Calculated properties

* Ge–Ge oxidation in Ge(GeH3)2F–GeH3 (Ge cluster model) by HO2⁻(aq), 3 more waters included explicitly, 1 mol dm⁻³ etchant, oxidation proceeds stepwise: r²SCAN-D4/SMD//B3LYP-D4 (remark: this method missed its lab check; the change with temperature is unreliable; ωB97M-V's barriers for Ge and SiGe are far above those from measured etch rates) log10(k_Eyring/s⁻¹) per bond at 80 °C with 1 mol/L etchant 7.2